First-principles data

| crystal | system | method | remark | result |
|---|---|---|---|---|
| gas-phase formation of SiHCl2NHNH2 and HCl from SiHCl3 and N2H4 by protonolysis | - | PBE0-D3(BJ)//ωB97X-D3(BJ) | - | H(products) − H(reactants) at 298 K 20.1 kJ/mol |
| the gas-phase abstraction Al(CH3CH(CH3)O)(CH3)2 + OH → Al(CH3C(CH3)O)(CH3)2 + H2O | - | PW6B95-D3(BJ)//ωB97X-D3(BJ) | - | H(products) − H(reactants) at 298 K -110.6 kJ/mol |
| protonolysis reaction TaF5 + CH3CH(CH3)OH → Ta(CH3CH(CH3)O)F4 + HF in the gas phase | - | PW6B95-D3(BJ)//ωB97X-D3(BJ) | the same calculation in ωB97M-V missed its lab check on transition metals' reaction enthalpies | H(products) − H(reactants) at 298 K -3.0 kJ/mol |
| gas-phase reaction Si(CH3)2(N(CH3)2)2 + cyclo[NHSiH2NHSiH2] → Si(CH3)2(N(CH3)2)(NHSiH2NHSiH2N(CH3)2) | second reactant: a molecular model of a silazane ring of two Si; surface modeled: silicon nitride | PW6B95-D3(BJ)//ωB97X-D3(BJ) | not checked against measurements; a structure keeps a stray imaginary mode | H(products) − H(reactants) at 298 K -110.7 kJ/mol |
| vapor-phase abstraction reaction of SiH2Cl2 with chlorine atoms producing SiHCl2 and HCl | - | CCSD(T)//ωB97X-D3(BJ) | - | H(products) − H(reactants) at 298 K -41.3 kJ/mol |
| gas-phase reaction LaCl3 + H2O → LaCl2(OH) + HCl | - | ωB97M(2)//PBE0-D3(BJ) | not checked against measurements | molar enthalpy of reaction, Δ_rH_m, at 298 K 39.2 kJ/mol |
| the gas-phase insertion InCl3 + SiCl2 → In(SiCl3)Cl2 | - | r2SCAN-D4//ωB97X-D3(BJ) | - | H(products) − H(reactants) at 298 K -179.2 kJ/mol |
| gas-phase reaction Rh(MeCp)(cod) + H2 → RhH(cod) + MeCpH | cod: 1,5-cyclooctadiene | r2SCAN-D4//PBE0-D3(BJ) | not checked against measurements | molar enthalpy of reaction, Δ_rH_m, at 298 K 206.9 kJ/mol |
| the gas-phase reaction GeF4 + H2S → GeF3(SH) + HF | - | ωB97M-V//PBE0-D3(BJ) | not checked against measurements | molar enthalpy of reaction, Δ_rH_m, at 298 K 0.9 kJ/mol; reaction Gibbs energy, ΔrG, at T = 298 K and p = 1 bar -4 kJ/mol; reaction Gibbs energy, ΔrG, at T = 500 K and p = 1 bar -7 kJ/mol; reaction Gibbs energy, ΔrG, at T = 700 K and p = 1 bar -10 kJ/mol |
| gas-phase reaction BiH2(OtBu) → BiH2(OH) + Me2C=CH2 | - | CCSD(T)//PBE0-D3(BJ) | not checked against measurements | molar enthalpy of reaction, Δ_rH_m, at 298 K 62.1 kJ/mol |
| gas-phase reaction Sc(N(CH3)2)3 → Sc(N(CH3)2)2 + N(CH3)2 | - | r2SCAN-D4//PBE0-D3(BJ) | not checked against measurements | 298 K enthalpy of reaction 339.1 kJ/mol |
| the gas-phase ligand exchange HfI4 + AlH(CH3)2 → HfHI3 + Al(CH3)2I | - | ωB97M-V//ωB97X-D3(BJ) | not checked against measurements | H(products) − H(reactants) at 298 K 24.2 kJ/mol; ΔrG(100 °C, 1 bar) 15.3 kJ/mol; ΔrG(200 °C, 1 bar) 12.2 kJ/mol; ΔrG(300 °C, 1 bar) 9.0 kJ/mol; ΔrG(400 °C, 1 bar) 5.8 kJ/mol |
| the gas-phase reaction RuCp2 + NH3 → RuCp(NH2) + CpH | - | CCSD(T)//PBE0-D3(BJ) | not checked against measurements | molar enthalpy of reaction, Δ_rH_m, at 298 K 308.6 kJ/mol |
| the gas-phase reaction PH2(tBu) + H2O → PH2(OH) + isobutane | - | PBE0-D3(BJ) | not checked against measurements | molar enthalpy of reaction, Δ_rH_m, at 298 K -2.2 kJ/mol; reaction entropy at 298 K and 1 bar 14 J/(mol K) |
| gas-phase reaction SnCl4 + NH3 → SnCl3(NH2) + HCl | - | ωB97M-V//PBE0-D3(BJ) | not checked against measurements | molar enthalpy of reaction, Δ_rH_m, at 298 K 66.8 kJ/mol; reaction Gibbs energy, ΔrG, at T = 298 K and p = 1 bar 60 kJ/mol; reaction Gibbs energy, ΔrG, at T = 500 K and p = 1 bar 55 kJ/mol; reaction Gibbs energy, ΔrG, at T = 700 K and p = 1 bar 50 kJ/mol |
| gas-phase reaction LiCp + H2O → Li(OH) + CpH | - | r2SCAN-D4//PBE0-D3(BJ) | not checked against measurements | molar enthalpy of reaction, Δ_rH_m, at 298 K 86.8 kJ/mol |
| the gas-phase abstraction TiCl4 + CH3 → TiCl3 + CH3Cl | - | ωB97M-V//ωB97X-D3(BJ) | this method missed its lab check on transition metals' reaction enthalpies | H(products) − H(reactants) at 298 K -9.1 kJ/mol; ΔrG(100 °C, 1 bar) -17.0 kJ/mol; ΔrG(200 °C, 1 bar) -18.4 kJ/mol; ΔrG(300 °C, 1 bar) -19.4 kJ/mol; ΔrG(400 °C, 1 bar) -20.3 kJ/mol |
| gas-phase reaction MoOCl3 → MoCl3 + O | - | RPBE//PBE0-D3(BJ) | not checked against measurements | 298 K enthalpy of reaction 615.8 kJ/mol |
| gas-phase reaction Ni(iPr-dad)2 → Ni(iPr-dad) + iPr-dad | iPr-dad: 1,4-diisopropyl-1,4-diazabutadiene | rev-vdW-DF2//PBE0-D3(BJ) | not checked against measurements; a ground state's spin is unsure | 298 K enthalpy of reaction 275.4 kJ/mol |
| gas-phase reaction CHCCHCHCHO → CHCCHCHCO + H | - | r2SCAN+rVV10//PBE0-D3(BJ) | - | 298 K enthalpy of reaction 317.7 kJ/mol |
| the gas-phase addition WOCl4 + CH3OH → W(CH3O)(OH)Cl4 | - | PW6B95-D3(BJ)//ωB97X-D3(BJ) | not checked against measurements | H(products) − H(reactants) at 298 K -37.0 kJ/mol |
| vapor-phase ligand metathesis of Ni(CH2CHCH2)2 with Zn(C2H5)2 giving Ni(CH2CHCH2)(C2H5) and Zn(CH2CHCH2)(C2H5) | - | ωB97M-V//ωB97X-D3(BJ) | not checked against measurements | H(products) − H(reactants) at 298 K 90.2 kJ/mol; ΔrG(100 °C, 1 bar) 81.9 kJ/mol; ΔrG(200 °C, 1 bar) 79.9 kJ/mol; ΔrG(300 °C, 1 bar) 77.9 kJ/mol; ΔrG(400 °C, 1 bar) 76.0 kJ/mol |
| gas-phase reaction AlCl2(NiPr2) → AlCl2(NHiPr) + propene | - | ωB97M-V//PBE0-D3(BJ) | not checked against measurements | molar enthalpy of reaction, Δ_rH_m, at 298 K 61.3 kJ/mol; reaction Gibbs energy, ΔrG, at T = 298 K and p = 1 bar 4 kJ/mol; reaction Gibbs energy, ΔrG, at T = 500 K and p = 1 bar -36 kJ/mol; reaction Gibbs energy, ΔrG, at T = 700 K and p = 1 bar -75 kJ/mol |
| the gas-phase reaction CH3CH2SH + cyclo[OSiH2OSiH2] → CH3CH2SSiH2OSiH2OH | second reactant: a molecular model of a siloxane ring of two Si; surface modeled: silica | PW6B95-D3(BJ)//ωB97X-D3(BJ) | not checked against measurements | H(products) − H(reactants) at 298 K -80.9 kJ/mol |
| gas-phase reaction Ge(vinyl)Cl3 → GeHCl3 + C2H2 | - | ωB97M(2)//PBE0-D3(BJ) | not checked against measurements | molar enthalpy of reaction, Δ_rH_m, at 298 K 177.9 kJ/mol |
| the gas-phase protolysis GeCl4 + N2H4 → GeCl3NHNH2 + HCl | - | r2SCAN-D4//ωB97X-D3(BJ) | - | H(products) − H(reactants) at 298 K 31.2 kJ/mol |
| gas-phase reaction Ge(OMe)4 + H2O → Ge(OH)(OMe)3 + MeOH | - | CCSD(T)//PBE0-D3(BJ) | not checked against measurements | molar enthalpy of reaction, Δ_rH_m, at 298 K 3.9 kJ/mol |
| gas-phase reaction Ir(EtCp)(CO)2 + NH3 → Ir(NH2)(CO)2 + EtCpH | - | ωB97M(2)//PBE0-D3(BJ) | not checked against measurements | molar enthalpy of reaction, Δ_rH_m, at 298 K 182.0 kJ/mol |
| O-atom transfer PtCl2(CO)(g) + N2O(g) → PtOCl2(CO)(g) + N2(g) | - | PBE0-D3(BJ)//ωB97X-D3(BJ) | the same calculation in ωB97M-V missed its lab check on transition metals' reaction enthalpies; strong spin-orbit coupling is left out | H(products) − H(reactants) at 298 K -8.1 kJ/mol |
| gas-phase reaction HiPr-amd → CH3CH(CH3)NC(CH3)NC(CH3)CH3 + H2 | HiPr-amd: N,N'-diisopropylacetamidine | r2SCAN-D4//PBE0-D3(BJ) | not checked against measurements | 298 K enthalpy of reaction 98.9 kJ/mol |
| the gas-phase reaction TaBr5 + NH3 → TaBr4(NH2) + HBr | - | r2SCAN-D4//PBE0-D3(BJ) | not checked against measurements | molar enthalpy of reaction, Δ_rH_m, at 298 K 19.4 kJ/mol |
| gas-phase reaction Al(C2H5)2(hfac) → Al(C2H5)2 + hfac | hfac: hexafluoroacetylacetonate | PBE0-D3(BJ) | not checked against measurements | 298 K enthalpy of reaction 568.8 kJ/mol; reaction entropy at 298 K and 1 bar 233 J/(mol K) |